r2SCAN+rVV10 predicts that polar orthorhombic (Pca21) ZrO2 with Gd on 6.25% of the cation sites, Ti on 3.12% of the cation sites and compensating vacancies on 1.56% of the O sites (stress-free, one quasi-random Zr29Gd2TiO63 cell) has a mean net Bader charge of Gd of 2.21 e, a mean net Bader charge of Zr of 2.69 e, a mean net Bader charge of Ti of 2.32 e and a mean net Bader charge of O of -1.34 e.